According to rev-vdW-DF2, Ba$_2$CaSbBr$_2$Cl in P4/mmm has a hole effective mass (harmonic mean over directions) of 0.249 m_e, a Hill shear modulus of 15.71 GPa, a Hill Young's modulus E$_H$ of 39.18 GPa, a stiffness matrix element C11 of 60.28 GPa and a stiffness matrix element C12 of 4.88 GPa.
According to DFT (PBEsol), CsNa2As in Fm-3m has a hole effective mass (harmonic mean over directions) of 0.194 m_e, a Hill shear modulus of 5.11 GPa, a Hill Young's modulus E$_H$ of 14.18 GPa, a stiffness matrix element C11 of 42.17 GPa and a stiffness matrix element C12 of 10.64 GPa.
According to WC, Ca$_2$MgS$_3$ in P-3m1 has a hole effective mass (harmonic mean over directions) of 0.514 m_e.
According to TASK, FrLuO$_2$ in P6$_3$/mmc has a hole effective mass (harmonic mean over directions) of 1.018 m_e.
At the DFT (PBEsol) level, Sc$_2$CS in I-42d shows a hole effective mass (harmonic mean over directions) of 0.459 m_e.
According to DFT (PBEsol), Ca5S4Se in I4/mmm has a hole effective mass (harmonic mean over directions) of 0.456 m_e.
According to AM05, Sr$_4$SbBiO in I4mm has a hole effective mass (harmonic mean over directions) of 0.227 m_e.
According to r2SCAN meta-GGA, Mg2Hg3Zn3Te8 in P3m1 has a hole effective mass (harmonic mean over directions) of 0.208 m_e.
At the r2SCAN meta-GGA level, Li$_4$H$_2$O$_2$BrCl in Pm (remark: doubtful) shows a hole effective mass (harmonic mean over directions) of 0.701 m_e.
According to r²SCAN+D3(BJ), AlVO4 in C2/m (remark: doubtful) has a hole effective mass (harmonic mean over directions) of 3.212 m_e.
At the EV93 level, Li$_2$SnS$_3$ in Imm2 shows a hole effective mass (harmonic mean over directions) of 1.458 m_e.
At the r2SCAN meta-GGA level, Na2Ag2Br3I in P4/mmm shows a hole effective mass (harmonic mean over directions) of 0.485 m_e and a highest zone-center phonon frequency of the computed cell of 201.4 cm^-1.
According to r2SCAN meta-GGA, K$_4$GaI$_5$ in I4 has a hole effective mass (harmonic mean over directions) of 1.218 m_e.
According to r2SCAN meta-GGA, Zn2HfO4 in C2/m has a hole effective mass (harmonic mean over directions) of 1.370 m_e.
At the vdW-DF level, NaK$_2$I$_3$ in P-3m1 shows a hole effective mass (harmonic mean over directions) of 1.148 m_e.
At the DFT (PBEsol) level, NaAgF$_2$ in P2$_1$/m (remark: doubtful) shows a hole effective mass (harmonic mean over directions) of 2.785 m_e.
According to DFT (PBEsol), YTl2BiSe3S in Pm has a hole effective mass (harmonic mean over directions) of 0.361 m_e, a Hill shear modulus of 24.04 GPa, a Hill Young's modulus E$_H$ of 61.18 GPa, a highest zone-center phonon frequency of the computed cell of 219.3 cm^-1, an excess enthalpy over a mechanical mixture of P2/m YTl$_2$BiS$_4$ and P2/m YTl$_2$BiSe$_4$ of -1.124 meV per atom and a Voigt-Reuss-Hill Poisson ratio ν$_{VRH}$ of 0.272.
According to MVS, Cd2AgAlTe4 in I-42m has a hole effective mass (harmonic mean over directions) of 0.509 m_e.
According to r2SCAN meta-GGA, HfSnTe4 in I-4 has a hole effective mass (harmonic mean over directions) of 0.514 m_e.
According to MGGAC, BaSbO3 in R-3 (remark: doubtful) has a hole effective mass (harmonic mean over directions) of 0.706 m_e.
At the DFT (PBEsol) level, CaPdO$_3$ in C2/m (remark: doubtful) shows a hole effective mass (harmonic mean over directions) of 1.995 m_e.
According to rev-vdW-DF2, ScAuO$_2$ in R-3m has a hole effective mass (harmonic mean over directions) of 0.387 m_e.
At the r2SCAN meta-GGA level, Tl$_3$Cd$_2$Cl$_7$ in I4/mmm (remark: doubtful) shows a hole effective mass (harmonic mean over directions) of 1.736 m_e.
At the DFT (PBEsol) level, Cs$_2$Sr$_2$PAs in P4mm shows a hole effective mass (harmonic mean over directions) of 0.925 m_e, a Hill shear modulus of 8.62 GPa, a Hill Young's modulus E$_H$ of 22.58 GPa, a stiffness matrix element C11 of 37.89 GPa and a stiffness matrix element C12 of 6.10 GPa.